Task: estimate the r2SCAN result for orthorhombic SnSi2N4 (space group Imma).
Answer: density ρ 5.551 g/cm^3, mean nearest-neighbour (NN) spacing 1.863 angstrom, a-axis length 5.795 angstrom, b 5.835 angstrom, unit cell dimension c 8.171 angstrom and ⟨dNN⟩ (Sn site, 6-fold coordination) 2.101 angstrom

Task: estimate the PBEsol result for monoclinic Ga3B3N5As (space group Cm).
Answer: density ρ 4.800 g/cm^3, mean nearest-neighbour (NN) spacing 1.642 angstrom, a-axis length 13.06 angstrom, b 2.973 angstrom, unit cell dimension c 7.095 angstrom and β angle of the conventional unit cell 103.9 degrees

Task: estimate the PBEsol result for cubic SrTiO3 (space group Pm-3m).
Answer: density ρ 5.171 g/cm^3, mean nearest-neighbour (NN) spacing 2.107 angstrom, a-axis length 3.891 angstrom and ⟨dNN⟩ (Ti site, 6-fold coordination) 1.946 angstrom
In the lab, it shows a density of 5.1 g/cm³ and a = 3.905 Å (perovskite, 298 K).

Q: What does PBE give for cubic MnCo (space group Pm-3m)?
A: The density ρ is 8.147 g/cm^3, the mean nearest-neighbour (NN) spacing is 2.470 angstrom, the a-axis length is 2.852 angstrom and the ⟨dNN⟩ (Mn site, 8-fold coordination) is 2.470 angstrom.